Simulation summary

MgSc4Al5 (space group P4/mmm), (110) surface, 4.5 Å film by PET-OMat-S (machine-learned potential) -> surface energy per unit area 0.97 J m-2
BaNiGe(001) surface (space group Cmce, no. 64), 15.4 Å thick layer by optPBE-vdW (remark: doubtful: it includes the strain energy of another functional's geometry) -> surface energy per unit area 1.05 J m-2
Ni8Sb(001) surface (space group I4/mmm, no. 139), 3.6 Å thick layer by DFT-PBEsol -> surface energy per unit area 2.15 J m-2
TaPt2Ni(100) surface (space group Pmmn, no. 59), 4.4 Å thick layer by SG4 (remark: doubtful: it includes the strain energy of another functional's geometry) -> surface energy per unit area 2.39 J m-2
TiMoTaC3(010) surface (space group C2/m, no. 12), 4.6 Å thick layer by DFT-PBEsol -> surface energy per unit area 3.64 J m-2
Cs2PbCl6(10-10) surface (space group P-3m1, no. 164), 18.9 Å thick layer by DFT-PBEsol -> surface energy per unit area 0.10 J m-2
BaCuAs(110) surface (space group I41md, no. 109), 7.8 Å thick layer by HISS (remark: doubtful: it includes the strain energy of another functional's geometry) -> surface energy per unit area 0.61 J m-2
GaAl2As2Sb(010) surface (space group Imm2, no. 44), 12.4 Å thick layer by r²SCAN+D3(BJ)-ATM -> surface energy per unit area 0.98 J m-2
HfZr2TiN2(010) surface (space group Amm2, no. 38), 7.6 Å thick layer by DFT-PBEsol -> surface energy per unit area 2.44 J m-2
Ag5Cu3(100) surface (space group I4mm, no. 107), 7.9 Å thick layer by EAM (force field) -> surface energy per unit area 1.01 J m-2
Hf3IrAu2Al3 (space group P-62m), (10-10) surface, 11.6 Å film by HISS (remark: doubtful: it includes the strain energy of another functional's geometry) -> surface energy per unit area 2.08 J m-2
Y2CF2 (space group P-3m1), (11-20) surface, 9.1 Å film by WC (remark: doubtful: it includes the strain energy of another functional's geometry) -> surface energy per unit area 1.67 J m-2
Ga4AlAs5 (space group Imm2), (100) surface, 6.0 Å film by DFT-PBEsol -> surface energy per unit area 0.77 J m-2
CoPt4Ni(110) surface (space group P4/mmm, no. 123), 7.7 Å thick layer by DFT-HSE06 (remark: doubtful: it includes the strain energy of another functional's geometry) -> surface energy per unit area 2.00 J m-2
RuCu2Al6(10-10) surface (space group P-3m1, no. 164), 10.5 Å thick layer by DFT-r2SCAN -> surface energy per unit area 1.67 J m-2
Ga5PAs4(100) surface (space group Imm2, no. 44), 4.0 Å thick layer by DFT-PBEsol -> surface energy per unit area 0.59 J m-2
MgCd2Zn3S6(10-10) surface (space group P31m, no. 157), 5.9 Å thick layer by DFT-HSE06 -> surface energy per unit area 0.40 J m-2
AgCuO2 (space group P21/c), (001) surface, 7.2 Å film by HISS+SOC (remark: doubtful: it includes the strain energy of another functional's geometry) -> surface energy per unit area 1.67 J m-2
MgRuO4(001) surface (space group P21/c, no. 14), 10.0 Å thick layer by DFT (LDA) (remark: doubtful: it includes the strain energy of another functional's geometry) -> surface energy per unit area 1.42 J m-2
Zr3GeO(100) surface (space group Cmcm, no. 63), 7.0 Å thick layer by SevenNet-0 (machine-learned potential) -> surface energy per unit area 1.44 J m-2
Pt3Cu7(010) surface (space group C2/m, no. 12), 3.7 Å thick layer by MEAM (force field) -> surface energy per unit area 1.53 J m-2
Pd2In(001) surface (space group Pnma, no. 62), 4.1 Å thick layer by PET-OMAD-S (machine-learned potential) -> surface energy per unit area 1.37 J m-2
Sc5Co2In4 (space group Pbam), (100) surface, 7.5 Å film by DFT-PBEsol -> surface energy per unit area 1.35 J m-2
Sc4AsSe4(110) surface (space group I4/m, no. 87), 18.0 Å thick layer by DFT-HSE06 (remark: doubtful: it includes the strain energy of another functional's geometry) -> surface energy per unit area 0.90 J m-2
Zr3Ir2RhGa3(10-10) surface (space group P-62m, no. 189), 12.4 Å thick layer by HISS (remark: doubtful: it includes the strain energy of another functional's geometry) -> surface energy per unit area 2.37 J m-2
Sr2Au2PAs(11-20) surface (space group P-6m2, no. 187), 6.6 Å thick layer by sX-LDA (remark: doubtful: it includes the strain energy of another functional's geometry) -> surface energy per unit area 0.92 J m-2
Ag2CuInS4(100) surface (space group I-4, no. 82), 14.0 Å thick layer by HSEsol (remark: doubtful: it includes the strain energy of another functional's geometry) -> surface energy per unit area 0.20 J m-2
triclinic IrTe2(100) surface (space group P-1, no. 2), 9.1 Å thick layer by DFT-PBEsol -> surface energy per unit area 0.98 J m-2
MgZrPdAg (space group F-43m), (110) surface, 4.6 Å film by DFT (LDA) (remark: doubtful: it includes the strain energy of another functional's geometry) -> surface energy per unit area 1.50 J m-2
HgZn3S3Se (space group R3m), (11-20) surface, 7.8 Å film by DFT-PBEsol -> surface energy per unit area 0.35 J m-2
CrP4(001) surface (space group C2/c, no. 15), 10.6 Å thick layer by DFT-r2SCAN (remark: doubtful) -> surface energy per unit area 0.49 J m-2
Ta3W3Mo (space group R3m), (11-20) surface, 6.8 Å film by DFT-PBEsol -> surface energy per unit area 3.23 J m-2